We ran r²SCAN on Sn-doped 3C-SiC (F-43m) with 3.7% of the Si sites substituted (1.8×10²¹ cm⁻³) (periodically repeated neutral impurity with -43m point symmetry, at the pure host's r2SCAN lattice constants) (remark: not checked against measurements) and found that its average Sn nearest-neighbor distance is 2.071 Å, its Sn off-center displacement is 0.00 Å and its mean radius R_1 of the replaced atom's first coordination shell in the dopant-free host is 1.887 Å.